Computed values

## Au4In7Sb [Amm2], at 1 GPa
DFT-PBEsol results
distance from antimony to the furthest atom in its first coordination sphere: 2.841 Å
ΔV/V0: -1.295 %

## Nd2V2O7 [No. 227], (001) in-plane biaxial strain of +1.5%
DFT-PBEsol results
remark: doubtful
E_strain: 6.268 meV atom⁻¹

## Sc2InGaS6 [No. 146]
DFT-PBEsol results
calculated energy band gap: 0.85 eV

## K2AuBi [No. 216]
DFT-PBE results
remark: without LO-TO splitting
highest optical phonon frequency at Γ: 141 cm^-1